DFT results

crystal; space group; functional; result
C18H24N6O6S2; P-1; HSE06 hybrid DFT; calculated energy gap 3.81 eV
NaHS3; P21; r2SCAN meta-GGA; "H 1s electron count per atom (filled states) 0.6; mean energy of the filled hydrogen 1s states measured from the valence band edge -6.30 eV; S 3p electron count per atom (filled states) 4.4; mean energy of the filled sulfur 3p states measured from the valence band edge -3.37 eV"
BaPd2S4; P21/m; r2SCAN meta-GGA; "slope of E_g versus pressure -9.6 meV/GPa; calculated volume deformation potential of the band gap a_V 0.48 eV; calculated dE_g^dir/d ln V 0.25 eV; inverse volume compressibility 50.5 GPa"
C4H5BrN2S; Pca21; r²SCAN+rVV10; "m_e* (DOS) 21 m_e; N_C (300 K) 2.3e+21 per cm³; ΔE to next CB 0.00 eV; m_h* 5.8 m_e; density of states effective mass of holes 6.4 m_e; valence-band effective DOS at room temperature 4.1e+20 per cm³"
half-Heusler IrSnTi; -; r2SCAN meta-GGA; DOS at the Fermi level 0.86 per eV per atom
Ba2S2SnTe2; P21/m; r²SCAN+rVV10; "elastic modulus c44 18.4 GPa; elastic modulus c55 20.7 GPa; elastic modulus c66 11.7 GPa; elastic modulus c15 -7.7 GPa; elastic modulus c25 1.0 GPa; elastic modulus c35 9.0 GPa"
InPt6W; P4/mmm; r2SCAN meta-GGA; "reflectivity (450 nm) 66 %; reflectivity (550 nm) 61 %; reflectivity (633 nm) 61 %; reflectivity (650 nm) 60 %"
HfPPt5; P4/mmm; r2SCAN meta-GGA; "V_zz at the Hf nucleus -0.67 ×10²¹ V/m²; EFG asymmetry parameter η at the Hf site 0.00; Hf quadrupolar coupling constant C_Q (absolute value) 54.9 MHz; frequency of the uppermost Hf NQR line 11.8 MHz; V_zz at the P nucleus 2.54 ×10²¹ V/m²; EFG asymmetry parameter η at the P site 0.00"